According to DFT-PBE, Er3Mn3Co8B4 [P6/mmm] has a formation energy of -0.3 eV/atom.